IrSb (P6<sub>3</sub>/mmc, no. 194)
functional: r2SCAN
electronic DOS in a window of about ±0.2 eV centered on the Fermi energy: 0.440 states/eV per atom
avg. Fermi velocity v<sub>F</sub>: 8.320 10⁵ m/s
G<sub>VRH</sub>: 68.79 GPa
E<sub>Hill</sub>: 182.9 GPa
stiffness matrix element C11: 250.6 GPa
stiffness matrix element C12: 153.8 GPa

TiW<sub>5</sub>Al<sub>2</sub>C<sub>4</sub> (P3m1, no. 156)
functional: optB88-vdW
electronic DOS in a window of about ±0.4 eV centered on the Fermi energy: 0.608 states/eV per atom

Al<sub>2</sub>Se<sub>5</sub> (I4/m, no. 87), -1% equibiaxial strain in (001)
functional: r²SCAN+D3(BJ)-ATM
lowest optical-branch frequency at the BZ center (negative for an imaginary mode): 104.4 cm⁻¹
⟨ε<sub>∞</sub>⟩: 8.732
mean long-wavelength refractive index: 2.955
optical birefringence (extraordinary minus ordinary): -0.771

rubidium hexachlorozirconate (Rb<sub>2</sub>ZrCl<sub>6</sub>) (R-3, no. 148), +3.6% equibiaxial strain in (11-20)
functional: PET-MAD-S 1.6+D3(BJ) (machine-learned potential)
strain-induced change in total energy: 5.178 meV atom⁻¹
⟨σ<sub>∥</sub>⟩ (tension positive): 0.771 GPa

ZnSbP (P1, no. 1)
functional: HSE06
calculated band gap: 0.24 eV

wurtz-stannite MgCu<sub>2</sub>SiS<sub>4</sub>
functional: PET-OMat-S (machine-learned potential)
formation energy: -0.71 eV atom⁻¹

Ta<sub>2</sub>Ru<sub>2</sub>CN<sub>3</sub> (Pmm2, no. 25)
functional: PBEsol
lowest optical-branch frequency at the BZ center (negative for an imaginary mode): 60.95 cm⁻¹

AgMn2GaTe4 (I-42m), on the lattice of AgMn2InTe4
functional: HSE06
calculated band gap: 2.04 eV

Sn<sub>3</sub>Ge<sub>4</sub> (R-3m, no. 166)
functional: r2SCAN
lattice constant a: 4.292 Å
c: 73.60 Å
crystallographic density D<sub>x</sub>: 5.486 g/cm3
mean NN distance: 2.563 Å

Cd5Hg2S6Se (Imm2), -1% uniaxial strain along [100]
functional: PBEsol
remark: without LO-TO splitting
highest phonon wavenumber at q = 0 (without LO–TO splitting): 285 cm⁻¹

MgCd<sub>2</sub>SSe<sub>2</sub> (Immm, no. 71)
functional: r2SCAN
directional harmonic mean hole mass ⟨1/m<sub>h</sub>*⟩⁻¹: 0.498 m_0

AtI3 (Cmc21)
functional: DD-r²SCANH
calculated minimum direct energy gap: 0.987 eV